At the DFT-PBEsol level, CdZrO2Se (P4/mmm) shows an energy of formation of -1.79 eV/atom. At the DFT (r2SCAN) level, NaScF4 (P-6) (+2% biaxial strain in the (11-20) plane) (remark: doubtful) shows a mean electron mass of 7.68 m_e. According to DFT (r2SCAN), L10 FePd (P4/mmm) (at 2.5 GPa) (remark: without LO-TO splitting) has a top optical phonon of 256 cm-1. According to DFT (LDA), InBN2 (P3m1, No. 156) has a hole mass (harmonic mean over directions) of 0.396 m_e.